First-principles data

1. clean Co(0001), band of the skeletal bend at CH bonded to two C and Co (the higher in wavenumber of 2 such; 2 modes per cell) at the reacting site after the step aniline → NHPh* + H* (aniline dissociates at a bond to H), A_cell = 0.8 nm²: r²SCAN+rVV10 (remark: such values missed their lab check in r2SCAN+rVV10; the product may have lower forms) intensity-weighted harmonic frequency ΣI_iω_i/ΣI_i 570 cm-1
2. the reaction MoO2(acac)2* → MoO2(CH3C(O)CC(CH3)O)(acac)* + H* on Mo(110) precovered with 9.1 NH per nm², 1.75 nm² cell, acac: acetylacetonate: r²SCAN+rVV10//rev-vdW-DF2 (remark: the same calculation in rev-vdW-DF2 missed its lab check on clean surfaces' barriers; the layer has a lower arrangement that the search missed; the layer rearranges into a higher form than its reference, and a lower one may exist) ETS(covered) − ETS(clean), both relative to the gas phase 1.30 eV
3. gaseous RhF2(OH), name: difluoro(hydroxo)rhodium: G0W0@ωB97X-D3(BJ)//ωB97X-D3(BJ) (remark: not checked against measurements) negative of the energy of occupied level 7 relative to vacuum, counted from the highest, degenerate levels grouped 12.3 eV, negative of the energy of occupied level 8 relative to vacuum, counted from the highest, degenerate levels grouped 13.6 eV, negative of the energy of occupied level 9 relative to vacuum, counted from the highest, degenerate levels grouped 14.3 eV, negative of the energy of occupied level 10 relative to vacuum, counted from the highest, degenerate levels grouped 14.4 eV, negative of the energy of occupied level 11 relative to vacuum, counted from the highest, degenerate levels grouped 14.9 eV, negative of the energy of occupied level 12 relative to vacuum, counted from the highest, degenerate levels grouped 14.9 eV
4. ligand-exchange intermediate for TaF₅(g) + In(CH₃)₃(g) → Ta(CH₃)F₄(g) + In(CH₃)₂F(g), total spin 0, having both the existing and the new bonds: ωB97X-D3(BJ) d(Ta–F) for the bond broken by the reaction 2.00 Å, Mayer bond order for the tantalum–fluorine bond that undergoes cleavage in the reaction 0.64, d(In–C) for the bond broken by the reaction 2.39 Å, Mayer bond order for the indium–carbon bond that undergoes cleavage in the reaction 0.42, d(Ta–C) for the bond formed by the reaction 2.36 Å, Mayer bond order (MBO) of the Ta–C bond created during the reaction 0.68
5. gaseous (CH2SiCl2)2, name: 1,1,3,3-tetrachloro-1,3-disilacyclobutane: binary-encounter-Bethe (BEB) theory on G0W0 levels//ωB97X-D3(BJ) (remark: not checked against measurements) total electron ionization cross section at 100 eV 23.3 Å², total electron ionization cross section at 200 eV 17.9 Å², total electron ionization cross section at 500 eV 10.2 Å², total electron ionization cross section at 1000 eV 6.09 Å²
6. wurtzite AlN [P63mc], Ca on Al's site next to Zn on Al's site, charge -1, spin 1/2, about Cs symmetry, nucleus: Zn with 4 N at 1.99 to 2.03 Å, part of the defect, 2.03 Å from the atom with the most spin: HSE (remark: the isotropic part lacks core polarization) smallest-magnitude principal value of the ⁶⁷Zn hyperfine tensor -15.1 MHz, intermediate-magnitude principal value of the ⁶⁷Zn hyperfine tensor -22.9 MHz, principal component of A(⁶⁷Zn) with the largest absolute value -23.9 MHz
7. F at the Σ5 (210)[001] symmetric tilt grain boundary in fcc Au, one solute atom per 0.76 nm²: RPBE (remark: only its sign in r2SCAN was checked against measurements) Rice-Wang embrittlement energy per solute atom, signed negative for embrittlers and positive for cohesion enhancers, solute at its lowest-energy site on either fracture surface -0.87 eV
8. hydroxylated monoclinic HfO2(-111), with 2.3 terminal OH and 2.3 bridging OH per nm², surface Hf atom (bonded to 6 O, and to Cl of the adsorbate; 1.8 Å below the adsorbate-free surface's top heavy atom; one of 2 alike) beside intact adsorbed InCl3, coverage 0.76 per nm²: r²SCAN ΔSCF on r²SCAN+rVV10 geometries (remark: its lab check passed, but had no case like this; its calibration, in a metal, may not carry over; less sure for a transition metal in a compound) Hf 4f7/2 core ionization energy (relative to the vacuum level of the surface with no adsorbate, calibrated using one experimental peak) 21.43 eV
9. the gas-phase protolysis GeH4 + PH3 → GeH3PH2 + H2: transition-state theory with Eckart tunneling on PBE0-D3(BJ)//ωB97X-D3(BJ) (remark: the same calculation in ωB97M-V missed its lab check on rates) decadic logarithm of the reaction rate constant in cm³ per molecule per second at 100 °C in the high-pressure limit -43.1, decadic logarithm of the reaction rate constant in cm³ per molecule per second at 200 °C in the high-pressure limit -36.9, decadic logarithm of the reaction rate constant in cm³ per molecule per second at 300 °C in the high-pressure limit -32.6, decadic logarithm of the reaction rate constant in cm³ per molecule per second at 400 °C in the high-pressure limit -29.4
10. glassy SiO_x at x = 1.5 (Si₄₄O₆₆ structural model), reaction Si-O + HCl → Si-Cl + H-O of one molecule with one Si-O bond, for one 1.66 Å bond between the attacked Si (bound to 3 O, 1 Si) and the leaving O (bound to 2 Si, bond angle 121°), selected for a low-energy transition state: PBE0-D3(BJ) on r²SCAN+rVV10 geometries (remark: barely checked against measurements; the glass is a bond-switching model; probably about 0.2 eV too low, to judge by coupled cluster on molecules; a higher saddle may lie on the way) TS energy (relative to the isolated molecule and bare glass) 0.41 eV, energy barrier relative to the most stable pre-reaction complex at the bond 0.48 eV
11. aqueous conversion of [Ag(C10H12N2O8)(H2O)]³⁻ (roughly trigonal bipyramidal, singlet, ligand bound by 2 amine N and 2 carboxyl O) to [Ag(C10H12N2O8)]³⁻ (trigonal prismatic, singlet, ligand bound by 2 amine N and 4 carboxyl O), balanced by liquid water; ligand, in any protonation state: ethylenediaminetetraacetate: ωB97M-V/SMD//B3LYP-D4 with no outer waters (remark: not checked against measurements) standard free energy change ΔG° at 25 °C -9.1 kJ/mol
12. clean Cu(111), C atom (bonded to 3 H and C; one of 6 alike) of intact adsorbed Mo(NtBu)2(NMe2)2, θ = 0.67 nm⁻²: RPBE ΔSCF on r²SCAN+rVV10 geometries (remark: its lab check passed, but had no case like this; the hole is probably overscreened in this small cell; a charge-transfer final state, so the main line may lie higher) C 1s binding energy (referenced to the Fermi level, calibrated to one measured line) 285.28 eV
13. OH-terminated α-Al₂O₃(0001) with 15.3 bridging OH nm⁻², band of the antisymmetric Mo-F stretch of F bonded to Mo (mixed with the bend of OH bonded to two Al; the higher in wavenumber of 2 such; 2 modes per cell) at the reacting site after the step O-H* + MoF6 → O-MoF5* + HF, A_cell = 1.4 nm²: r²SCAN+rVV10 (remark: such values missed their lab check in r2SCAN+rVV10; the product may have lower forms; less sure, as it couples to atoms that were held) intensity-weighted harmonic frequency ΣI_iω_i/ΣI_i 613 cm-1
14. single arsenic vacancy near the interface of fully strained In₀.₅Ga₀.₅As on (001)-oriented InP, 6.6 Å into In₀.₅Ga₀.₅As from interface 1, local environment 2 Ga + 2 In: HSE (remark: one site in one model; the defect moves or rebonds away from this site; not converged with the cell's size; this method missed its lab check) Hubbard U of the defect level, U_eff, with q = -2 as the middle charge state -0.19 eV
15. amorphous 4:2:3 indium-gallium-zinc oxide, O atom (bonded to 1 In, 2 Ga and 1 Zn; 3.00 Å from the defect) at an O vacancy holding one H (charge -1; as H on metal; the missing O was bonded to 2 In and 1 Ga; nearest metals In at 1.8 Å, In at 1.8 Å, Ga at 2.1 Å, In at 3.1 Å and Ga at 3.2 Å): r²SCAN (remark: not checked against measurements; a learned potential made the glass; it may ionize in a larger cell; metals trap two of the electrons, and in HSE06 such forms are almost never as stable as charge +1; without the cell's charged background, about 0.2 eV higher per unit of positive charge; with the core hole its sign may differ) initial-state ΔBE(O 1s) vs. the O mean in the defect-free film 0.13 eV, initial-state contribution to the O 1s binding energy shift, referenced to the same atom with no defect present -0.14 eV
16. ZnO (P63mc) with Re on 2.78% of the Zn sites (1.2×10²¹ cm⁻³), periodic array of neutral dopants, at the undoped r2SCAN lattice, site symmetry 1, no spin-orbit coupling: LAK on r²SCAN geometries (remark: not checked against measurements; another form is close in energy, and other methods may prefer it) conduction electron group velocity as a fraction of the undoped band's at the filling level for one electron per dopant atom, corrected for folding by the dopant superlattice 0.86, retained spectral weight (unfolded conduction band, at the level for 1 electron/dopant) 80 %, rhenium admixture in the conduction band at the level reached if each dopant gave one electron 9.6 %, conduction-band character from the original atom on the dopant site before substitution, at the one-electron-per-dopant Fermi level 1.2 %
17. non-crystalline SiO₂ carrying 4.1 OH per nm² of surface, surface O atom (bonded to H and Si, and to Zn of the adsorbate; donating an H bond to O; 1.2 Å below the adsorbate-free surface's top heavy atom) beside the adsorbed product of the step O-H* + O-ZnMe* → (O)2Zn* + CH4 (earlier: ZnMe2 binds at O-H and loses Me as CH4), θ = 0.69 nm⁻²: r²SCAN ΔSCF on r²SCAN+rVV10 geometries (remark: its lab check passed, but had no case like this; one small patch, and a learned potential made the glass; the surface is metastable, as it has a lower form; the product may have lower forms) O 1s core ionization energy (relative to the vacuum level of the surface with no adsorbate, calibrated using one experimental peak) 538.63 eV, O 1s binding energy shift relative to the substrate peak 0.43 eV, O 1s BE shift from the substrate line (initial-state part only) 0.28 eV, final-state (screening) contribution to the O 1s binding energy shift from the substrate line 0.15 eV
18. the gas-phase dissociation BMe3(SMe2) → BMe2(SMe2) + CH3: B2GP-PLYP-D3(BJ)//ωB97X-D3(BJ) (remark: not checked against measurements) ΔE_diss(0 K) 3.71 eV
19. a-Ga-Zn-O (cation ratio Ga:Zn = 1:2), O atom (bonded to 1 Ga and 2 Zn; 2.95 Å from the defect) at an O vacancy (charge 0; the missing O was bonded to 1 Ga and 2 Zn; nearest metals Zn at 1.6 Å, Zn at 1.6 Å, Ga at 1.6 Å, Zn at 3.3 Å and Zn at 3.4 Å): LAK on r²SCAN geometries (remark: such values missed their lab check; a learned potential made the glass; the sign means little, as η is near 1) ¹⁷O QCC (C_Q) -4.01 MHz
20. NiSi₂(375) surface, CaF2 type, unreconstructed, vicinal of (111), intact Si-Ni-Si terrace layer, 3rd lowest-energy edge (PBEsol, midpoint μ), min. CN = 4 at Ni, ΔN_Si = −1 per period vs. bulk + terraces: LDA on rescaled PBEsol geometries (remark: not checked against measurements) γ_surf (chemical potentials midway between the pure elements' limits) 1.58 J/m²
21. reaction Al(hfac)* → Al* + hfac* on Al-terminated θ-CuAl2(001) precovered with 8.2 F per nm², 1.83 nm² cell, hfac: hexafluoroacetylacetonate: rev-vdW-DF2 (remark: this method missed its lab check on clean surfaces' barriers; the barrier may be too high, as the path starts above the reactants' lowest state; the surface itself rearranges; the layer rearranges into a higher form than its reference, and a lower one may exist; may include a further rebuilding of the surface; the clean surface's cell may differ in width; it binds differently on the clean surface) ETS(covered) − ETS(clean), both relative to the gas phase 1.62 eV
22. borophosphosilicate glass (BPSG) with 3 B and 2 P atoms per 14 Si atoms (Si₂₈B₆P₄O₇₅ cell), reaction P-O + CH3OH → P-OCH3 + H-O of one molecule with one P-O bond, one site chosen for a low-lying TS, bond length 1.56 Å, attacked P neighbors: 4 O, leaving O neighbors: 1 P + 1 Si, P–O–Si angle: 147°: rev-vdW-DF2 on r²SCAN+rVV10 geometries (remark: not checked against measurements; the glass is a bond-switching model) encounter complex energy relative to the infinitely separated molecule and glass -0.55 eV
23. gaseous WO2S, name: dioxosulfidotungsten: binary-encounter-Bethe (BEB) theory on G0W0 levels//ωB97X-D3(BJ) (remark: not checked against measurements) peak value of the total electron ionisation cross-section Q_ion 11.7 Å², electron energy at which the ionization cross section peaks 76 eV
24. clean GaP(001)-2×4 reconstruction with mixed dimers, reaction Si2H6(g) → SiH3* + SiH3* (dissociative adsorption; SiH3 goes to the Ga atom and SiH3 to the P atom) at the two atoms of one dimer (bare Ga and bare P), lateral cell size 2.36 nm²: transition-state theory on r²SCAN+rVV10 (remark: this method missed its lab check on barriers; the path's product lies well above the lowest) log10 of the reaction rate per free site (s⁻¹) from the gas phase at 1 Torr and 400 °C -2.5, log10 of the reaction rate per free site (s⁻¹) from the gas phase at 1 Torr and 550 °C -1.7, log10 of the reaction rate per free site (s⁻¹) from the gas phase at 1 Torr and 700 °C -1.0, log10(kf/s⁻¹) at 400 °C starting from the adsorbed pre-reaction complex 4.7, log10(kf/s⁻¹) at 550 °C starting from the adsorbed pre-reaction complex 6.0, log10(kf/s⁻¹) at 700 °C starting from the adsorbed pre-reaction complex 6.9
25. gas-phase formation of Ta(CH₃O)₂I₃ and HI from Ta(CH₃O)I₄ and CH₃OH by protonolysis: ωB97M-V//ωB97X-D3(BJ) (remark: this method missed its lab check on activation energies) enthalpy barrier at 298 K with respect to the free reactants on the singlet potential energy surface -12.2 kJ/mol
26. ordered In₀.₂₅Al₀.₇₅P [#215], point defect Hᵢ, ordered alloy: HSE (remark: a lower state may be missing) highest thermodynamically stable charge state 1 e, lowest thermodynamically stable charge state -1 e
27. Cl transfer to the surface (SiHCl₃* → SiHCl₂* + Cl*) on the Si-terminated NbSi₂(101̄2) slab with a preadsorbed Br layer of 6.5 atoms nm⁻², lateral cell area: 1.53 nm²: harmonic transition-state theory on r²SCAN+rVV10//rev-vdW-DF2 (remark: the same calculation in rev-vdW-DF2 missed its lab check on clean surfaces' barriers; the surface itself rearranges; the layer rearranges into a higher form than its reference, and a lower one may exist) log₁₀ of the forward rate constant kf (s⁻¹) at 200 °C -20.3, log₁₀ of the forward rate constant kf (s⁻¹) at 300 °C -14.7, log₁₀ of the forward rate constant kf (s⁻¹) at 400 °C -10.8, lg(k_rev/s⁻¹) at 300 °C, site-normalised, unit coverages -5.9, log10 of the reactive sticking coefficient at 300 °C, neglecting site blocking by the layer -27.8
28. a-In-Ga-O (cation ratio In:Ga = 1:2), Ga atom (bonded to 4 O at 1.83 to 1.87 Å), quenched sample no. 8, free of defects: HSE06 on r²SCAN geometries (remark: such values missed their lab check; a learned potential made the glass) NQCC C_Q for Ga-71 -12.7 MHz
29. Ge(110), with one H on each top Ge atom, etch step (*Ge)(*GeH)2GeH + N2O(g) → (*GeH)2GeH-O-*Ge + N2(g) (N2O inserting O into the Ge-Ge back bond), 1.36 nm² cell: r²SCAN+rVV10 change in outward dipole moment per cell from the initial surface to the transition state -0.03 e Å, Hirshfeld (stockholder) charge of the reacting nitrogen atom in the activated complex 0.15 e, Hirshfeld (stockholder) charge of the reacting oxygen atom in the activated complex -0.11 e, Δμ⊥ per cell (outward positive, post-step minus pre-step surface, any gas product gone) -0.02 e Å
30. amorphous 5:1:3 indium-gallium-zinc oxide, In atom (bonded to 5 O; 3.93 Å from the defect) at an O vacancy (charge +2; the missing O was bonded to 2 In and 2 Zn; nearest metals Zn at 1.8 Å, Zn at 2.0 Å, In at 2.4 Å, In at 2.4 Å and Ga at 3.1 Å): LAK on r²SCAN geometries (remark: such values missed their lab check, which had only other elements; a learned potential made the glass; includes a lasting rearrangement of the glass) nuclear quadrupole interaction constant C_Q(¹¹⁵In) 184 MHz
31. O_i near the a-ZrO₂/a-Al₂O₃ interface, 4.3 Å from interface 1 on the a-ZrO₂ side, q = +2: 1 O + 2 Zr neighbours, q = -2: 3 Zr neighbours: HSE (remark: one site in one model; includes a wider rearrangement of the stack; the defect moves or rebonds away from this site; its depth differs with its charge; this method missed its lab check) Hubbard U of the defect level, U_eff, with q = +1 as the middle charge state -0.05 eV
32. (La, Na) co-doped Ruddlesden-Popper Sr₅Ti₄O₁₃ (2 La and 2 Na on Sr sites per 2 formula units), lowest arrangement found, stress-free, space group Cc, the ideal Ruddlesden-Popper cell's axes a ≤ b: GGA-PBEsol (remark: not checked against measurements; the cell is polar, so this may be a frozen ferroelectric's response; its symmetry isn't settled; includes local shifts around the defects) ionic dipole moment per unit volume from formal charges 1.9 μC/cm2